Computed values

| Compound | Space group | Case | Theory | Magnetization M [μB per atom] |
|---|---|---|---|---|
| Hg₂MnZnS₂Se₂ | P1 | (001)-plane biaxial strain: +3% | r²SCAN+rVV10 | 0.00 |